Mo3WZr2 (R-3m, No. 166)
functional: vdW-DF3-opt1
density of states N(E) averaged over approximately E_F ± 0.4 eV: 0.617 states/eV per atom

La3NPSb (P2_1/m, No. 11)
functional: PBEsol
Voigt–Reuss–Hill shear modulus: 26.06 GPa
Young's modulus (Voigt–Reuss–Hill average): 63.99 GPa
VRH Poisson's ratio: 0.228
longitudinal acoustic velocity (polycrystalline average): 3.658 km/s
transverse acoustic velocity v_T in polycrystalline form: 2.172 km/s
θ_D from the mean sound velocity: 232.5 K

Pd2Te3(10-11) slab (R-3m, No. 166), slab thickness = 14.3 Å
functional: r2SCAN
density of states N(E) averaged over approximately E_F ± 0.2 eV: 0.452 states/eV per atom

Ni6Pt5Co(001) slab (Immm, No. 71), slab thickness = 16.8 Å
functional: r2SCAN
surface energy σ: 2.16 J m⁻²

VNa3F6 (P2_1/c, No. 14)
functional: r²SCAN+D3(BJ)
largest single-site spin moment (m_max): 1.639 Bohr magnetons

Sn2CaK2S4 (C2/m, No. 12)
functional: r2SCAN
calculated E_g: 1.40 eV

rutile-type SiO2(100) slab, slab thickness = 10.5 Å
functional: r2SCAN
mean distance to the closest neighbouring atom: 1.735 angstrom
film thickness (nucleus to nucleus): 10.15 angstrom
smallest interatomic separation: 1.683 angstrom

RuAg (R-3m, No. 166)
functional: r2SCAN
cell volume per atom: 15.2 A^3/atom